When t-phase ZrO2 (space group P42/nmc) with 12.5 cation% Gd and 12.5 cation% Ta (cell and ions relaxed to zero stress, single Zr24Gd4Ta4O64 SQS cell) is calculated with r2SCAN+rVV10, the effective coordination number of O is 3.1 and the mean bond length of oxygen atoms is 2.139 Å.
When monoclinic ZrO2 (P21/c) alloyed with Zn and W at 3.12% and 3.12% of the metal sites, respectively (cell and ions relaxed to zero stress, single Zr30ZnWO64 SQS cell) is calculated with r2SCAN+rVV10, the effective coordination number of O is 3.4 and the mean bond length of oxygen atoms is 2.131 Å.
We ran r2SCAN+rVV10 on zinc-doped Hf0.5Zr0.5O2, monoclinic P21/c polymorph, 3.12% cation-site substitution, 1.56% of O sites vacant as compensation (εxx = εyy = -2% referred to the polar phase's (001) plane, this phase's own lowest-energy orientation, one SQS realization, Zr16Hf15ZnO63) and found that its effective coordination number of O is 3.4 and its mean bond length of oxygen atoms is 2.112 Å.
We ran r2SCAN+rVV10 on Y-substituted polar orthorhombic Hf0.5Zr0.5O2 with Y on 6.25% of cation sites and 1.56% of the O sites vacant to compensate it ((111) film, biaxial strain ε = -1%, one quasi-random cation arrangement in a Hf15Zr15Y2O63 cell) and found that its effective coordination number of O is 3.4 and its mean bond length of oxygen atoms is 2.134 Å.
We ran r2SCAN+rVV10 on polar orthorhombic (Pca21) Hf0.5Zr0.5O2 with La on 6.25% of the cation sites and compensating vacancies on 1.56% of the O sites (clamped to the polar phase's (111) plane at 0% biaxial strain, in its own lowest orientation, one quasi-random Hf15Zr15La2O63 cell) and found that its effective coordination number of O is 3.3 and its mean bond length of oxygen atoms is 2.142 Å.
When O-doped wurtzite Al0.75Sc0.25N with O on 12.5% of anion sites and charge-compensating vacancies on 4.17% of cation sites (cell and ions relaxed to zero stress, single Al34Sc12N42O6 SQS cell) is calculated with r2SCAN+rVV10, the effective coordination number of O is 2.8 and the mean bond length of oxygen atoms is 1.860 Å.
When tetragonal (P42/nmc) Hf0.5Zr0.5O2:Sm with Sm at a cation-site fraction of 18.8% and compensating V_O at an O-site fraction of 4.69% (cell and ions relaxed to zero stress, single Hf13Zr13Sm6O61 SQS cell) is calculated with r2SCAN+rVV10 (remark: the tetragonal cell is distorted, and is tetragonal only on average; nearer to cubic than to tetragonal), the effective coordination number of O is 3.4 and the mean bond length of oxygen atoms is 2.169 Å.
We ran r2SCAN+rVV10 on P21/c Hf0.5Zr0.5O2 with 6.25% of the cations replaced by Ce (εxx = εyy = +2% referred to the polar phase's (001) plane, this phase's own lowest-energy orientation, one SQS realization, Hf15Zr15Ce2O64) and found that its effective coordination number of O is 3.4 and its mean bond length of oxygen atoms is 2.142 Å.
We ran r2SCAN+rVV10 on monoclinic (P21/c) ZrO2 with Y on 3.12% of the cation sites and Ta on 3.12% of the cation sites (stress-free, one quasi-random Zr30YTaO64 cell) and found that its effective coordination number of O is 3.4 and its mean bond length of oxygen atoms is 2.141 Å.
We ran r2SCAN+rVV10 on zincblende AlN with 8.33% of the cations replaced by Ca and 8.33% of the anions by O (cell and ions relaxed to zero stress, single Al44Ca4N44O4 SQS cell) and found that its effective coordination number of O is 3.0 and its mean bond length of oxygen atoms is 1.883 Å.
We ran r2SCAN+rVV10 on Pca2₁ Hf0.5Zr0.5O2 with 6.25% Si on the cation sites ((111) film, biaxial strain ε = -2%, one quasi-random cation arrangement in a Hf15Zr15Si2O64 cell) and found that its effective coordination number of O is 3.1 and its mean bond length of oxygen atoms is 2.075 Å.
When polar orthorhombic (Pca21) Hf0.5Zr0.5O2 with Sc on 6.25% of the cation sites and compensating vacancies on 1.56% of the O sites (stress-free, one quasi-random Hf15Zr15Sc2O63 cell) is calculated with r2SCAN+rVV10, the effective coordination number of O is 3.4 and the mean bond length of oxygen atoms is 2.134 Å.